Simulation summary

According to r2SCAN on HSE06 geometries, a gallium vacancy defect in beta-gallium oxide (charge +2, spin 3/2, on the Ga site with 4 O at a mean 1.84 Å, about C1 symmetry, nucleus: O with 1 O at 1.31 Å and 2 Ga at 2.01 to 2.22 Å, 5.48 Å from the atom with the most spin) (remark: a lower, rearranged state exists; the state is in doubt; the ground state is unsure) has a ¹⁷O nuclear quadrupole coupling e²Qq/h of -13.5 MHz and a Voronoi spin population of the atom of 0.354 electrons.
At the r2SCAN meta-GGA level, an Ti atom inserted into amorphous Ti42Si8N50 (relaxed from the largest voids, mean over sites) (remark: not checked against measurements; a learned potential made the glass) shows a dissolution energy relative to bulk Ti of -1.55 eV.
At the transition-state theory on rev-vdW-DF2//r2SCAN+rVV10 level, the reaction MoO2(acac)2 → MoO(acac)2* + O* (MoO2(acac)2 = bis(acetylacetonato)dioxomolybdenum) at a full inhibitor layer of butanethiol (bound by BuSH → C4H9S* + ½ H2; 5.9 per nm²) on bare Mo(110) (1.54 nm² cell, gas at 10 Pa) (remark: not checked against measurements; from a constrained structure, not a true saddle; with estimated vibrations) shows a decadic logarithm of the rate coefficient in s⁻¹ for reaction out of the adsorbed state at 250 °C of -46.1.
According to HSE06 on r2SCAN geometries, an In atom (bonded to 5 O; 3.61 Å from the defect) at an O vacancy holding one H (charge +1; as H on metal; the missing O was bonded to 3 In; nearest metals In at 2.0 Å, In at 2.3 Å, In at 2.4 Å, In at 3.1 Å and In at 3.6 Å) in amorphous In-Ga-Zn oxide (In:Ga:Zn = 10:1:1) (remark: such values missed their lab check, which had only other elements; a learned potential made the glass) has a quadrupole coupling constant C_Q of ¹¹⁵In of -137 MHz.
According to PBE0-D3(BJ)//ωB97X-D3(BJ), the gas-phase dissociation RuF2Cl2 → RuF2Cl + Cl (remark: not checked against measurements; a ground state's spin is unsure) has an energy required to break the bond at T = 0 K of 2.18 eV.
At the PBEsol ΔSCF on r2SCAN+rVV10 geometries level, a surface Si atom (bonded to 3 N, and to O of the adsorbate; 0.2 Å below the adsorbate-free surface's top heavy atom) beside reacted acetic acid (split into C2H3O (on N and Si) and OH (on Si)) on bare β-Si3N4(0001) (coverage 0.67 per nm²) (remark: its lab check passed, but had no case like this; the surface is metastable, as it has a lower form; other products may be lower) shows a BE(Si 2p3/2) relative to E_vac of the surface prior to adsorption (single-line experimental calibration) of 107.74 eV and an E_B(Si 2p3/2) − E_B(substrate Si 2p3/2) of 1.01 eV.
According to DFT-LDA, a Janus WSSe homobilayer with atomic sequence S-W-Se-Se-W-S and stacking sequence AbA BcB from bottom to top (sites lettered from the bottom, anions in capitals, doped by two symmetric gates, carriers at 300 K, atoms held fixed, steps are vacuum above minus below, each extrapolated to the plane midway between the outermost atoms) (remark: the same calculation in r2SCAN+rVV10 missed its lab check) has an electrostatic potential jump at a sheet hole density of 3×10¹³ cm⁻² of -27.4 mV, an electrostatic potential jump at a sheet hole density of 1×10¹³ cm⁻² of -40.2 mV, an electrostatic potential jump at a sheet hole density of 0.3×10¹³ cm⁻² of -46.2 mV, a potential step at charge neutrality of -49.1 mV, an electrostatic potential jump at a sheet electron density of 0.3×10¹³ cm⁻² of -45.8 mV and an electrostatic potential jump at a sheet electron density of 1×10¹³ cm⁻² of -38.8 mV.
At the rev-vdW-DF2 level, the reaction SiClI2* → SiClI* + I* on Si-terminated hexagonal MoSi2(10-11) (remark: this method missed its lab check; the surface itself rearranges) shows an activation energy from the adsorbed reactant of 0.08 eV.